First-principles data

We ran r2SCAN+rVV10 on a short-circuited ZrN(111)/Al$_{0.75}$Sc$_{0.25}$N(0001)/ZrN(111) capacitor with a wurtzite film and Zr-terminated electrodes (monodomain film with 8 cation planes and abrupt contacts, minority cation ordered in zigzag chains, mismatch taken up by straining the rocksalt ZrN, contact at the head end of P) (remark: not checked against measurements) and found that its areal density of contacts from the film's Sc to the electrode's Zr is 8.4 per nm², its shortest length of contacts from the film's Sc to the electrode's Zr is 3.21 Å and its mean length of contacts from the film's Sc to the electrode's Zr is 3.23 Å.
When the short-circuited Zr/wz-Al$_{0.67}$Sc$_{0.33}$N/Zr heterostructure with all layers (0001)-oriented (8 cation planes thick, ordered alloy with zigzag chains of the rarer cation, hcp Zr strained to fit the film, single domain, at the interface that the polarization points away from) is calculated with r2SCAN+rVV10 (remark: not checked against measurements; an interface reacted), the areal density of contacts from the film's Sc to the electrode's Zr is 10.9 per nm², the shortest length of contacts from the film's Sc to the electrode's Zr is 3.04 Å and the mean length of contacts from the film's Sc to the electrode's Zr is 3.05 Å.